crystal & case & theory & remark & average number of molecule–surface bonds [per molecule] & mean bonding distance between oxygen in the molecule and zirconium in the surface [Å] \\
\hline
unmodified ZrO2(-111) in the monoclinic phase & ordered monolayer of the phosphonic acid C7H9O3P (R-PO(OH)2 → RPO3H* + H*, R = benzyl, H* on a surface anion), 2.25 × 10¹⁴ molecules/cm², 1 per cell & rev-vdW-DF2 & protons moved, so the layer isn't quite the equation's product & 3 & 2.19 \\